Calculated properties

| Compound | Space group | Case | Method | Remark | Result |
|---|---|---|---|---|---|
| reactant complex of the gas-phase reaction Mo(cyclo[CH2CHCHCHCHCHCH])(CO)2 + SiH3NHSiH3 → MoH(cyclo[CH2CHCHCHCHCHCH])(N(SiH3)2)(CO)2 | - | singlet; second reactant: a molecular model of an imide bridge; surface modeled: silicon nitride | r2SCAN-D4//ωB97X-D3(BJ) | not checked against measurements | relative enthalpy ΔH at 298 K (isolated reactants taken as zero) -106.4 kJ mol⁻¹ |
| Lu1 Zn3 | Pnma | r2SCAN cell and atomic positions, with c > a > b | r2SCAN+SOC | - | ballistic-limit conductance per cross-sectional area, current crossing the (001) plane 0.321 ×10¹⁵ S/m²; ballistic-limit conductance per cross-sectional area, current crossing the (100) plane 0.448 ×10¹⁵ S/m²; ballistic-limit conductance per cross-sectional area, current crossing the (010) plane 0.527 ×10¹⁵ S/m²; ballistic-limit conductance per cross-sectional area, current crossing the (110) plane 0.515 ×10¹⁵ S/m²; ballistic-limit conductance per cross-sectional area, current crossing the (101) plane 0.448 ×10¹⁵ S/m²; ballistic-limit conductance per cross-sectional area, current crossing the (011) plane 0.509 ×10¹⁵ S/m² |
| Al/Nb co-doped tetragonal HfO2 (P42/nmc) with 3.12% Al and 3.12% Nb on the cation sites | - | unstressed, disorder represented by a single Hf30AlNbO64 quasirandom cell | HSE | the same calculation in r2SCAN+rVV10 missed its lab check; the tetragonal cell is distorted, and is tetragonal only on average; the cell is held, and may deform if free; functionals disagree widely | average clamped static dielectric constant 22.6; lowest principal low-frequency permittivity at constant strain, electronic plus ionic 15.8; intermediate principal value of the clamped static dielectric tensor 25.0; largest principal static relative permittivity ε^S 27.0 |
| reaction Ti(CH3NCH2)(N(CH3)2)* → Ti(N(CH3)2)* + CH3NCH2* on Si-terminated TiSi(210) (axes b < c < a) | - | - | r2SCAN+rVV10//rev-vdW-DF2 | the same calculation in rev-vdW-DF2 missed its lab check; the saddle has no imaginary mode on a rigid slab | Ea from the adsorbed reactant 1.42 eV |
| P21/c-phase Hf0.5Zr0.5O2 doped with phosphorus (12.5% of cation sites), charge-balanced by cation vacancies (3.12% of cation sites) | - | unstressed, disorder represented by a single Zr14Hf13P4O64 quasirandom cell | r2SCAN+rVV10 | not checked against measurements | isotropic aggregate bulk modulus, (KV + KR)/2 186 GPa; shear modulus (Voigt–Reuss–Hill average) 77 GPa |
| the aqueous reaction H2O + Ti(OH)3(OHf(OH)3) → Hf(OH)4 + Ti(OH)4 | - | undissociated molecules at 1 mol/L in pure water, no explicit solvent | DLPNO-CCSD(T)/CBS//B3LYP-D4 plus ωB97M-V/SMD solvation | checked against only a few measurements | reaction Gibbs energy ΔrG at 25 °C 25.1 kJ mol⁻¹ |
| exit-channel complex of the protolysis MoF6(g) + N2H4(g) → Mo(NH2NH)F5(g) + HF(g) | - | in the singlet electronic state | ωB97X-D3(BJ) | - | r_H–F (bond formed during the reaction) 0.95 Å; H-F Mayer bond order (bond formed by the reaction) 0.89 |
| gas-phase dissociation SnMe3Br → SnMe3 + Br | - | - | CCSD(T)//ωB97X-D3(BJ) | not checked against measurements | bond cleavage energy at 0 K 3.71 eV |
| decomposition of SiHCl2* into SiCl2* and H* over Si/Ti-terminated TiSi2(131) in the C54 phase (lattice constants ordered a < b < c) | - | - | optB88-vdW//rev-vdW-DF2 | not checked against measurements | reaction energy with each species adsorbed separately -0.25 eV |
| pristine Cu(111) | - | reaction CF3C2H4SH → C3H4F3S* + H* (by C-H scission), surface cell area 0.88 nm² | r2SCAN+rVV10 | this method missed its lab check on barriers | barrier height measured from the adsorbed state 1.37 eV; ETS relative to the separated reactants 0.40 eV |
| aqueous cleavage of the Si-O bond of SiF3-OAs(OH)2 (a cluster model of arsenic-doped oxide) by HF with H3O⁺ | - | associative reaction path, 1 M etchant as a preformed complex, 3 added explicit waters | ωB97M-V/SMD//B3LYP-D4 | this method missed its lab check | G_rel of the reactant complex (RC) at 25 °C, with the infinitely separated reactants set to zero 20.4 kJ mol⁻¹; Gibbs free energy difference ΔG at 25 °C of transition state 1 (Si-F formation accompanied by H transfer) with respect to the sum of the isolated reactants 33.1 kJ mol⁻¹; relative Gibbs energy of intermediate 1 (adduct, 25 °C, separated reactants = 0) 6.5 kJ mol⁻¹; relative Gibbs energy of TS2 (2 H transfers, 25 °C, separated reactants = 0) 18.7 kJ mol⁻¹; ΔG of the second intermediate vs. separated reactants (adduct, 25 °C) 12.8 kJ mol⁻¹; Gibbs energy of the third activated complex (Si-O bond forming) minus the summed Gibbs energies of the individual reactants at 25 °C 23.7 kJ mol⁻¹ |
| hafnium zirconate (HfZrO4) | Pc | palladium interstitial migration, an ordered alloy, path: the lowest for long-range travel along one line, charge +2 | HSE | a rival form or path lies close; not checked against measurements | activation volume for migration (positive when the barrier increases with pressure) 5.8 Å^3; rate of change of the diffusion barrier with equibiaxial tensile strain in the (001) plane -68 meV/%; strain sensitivity of the diffusion (migration) barrier, ∂Em/∂ε, uniaxial stress along [100], tension positive -27 meV/% |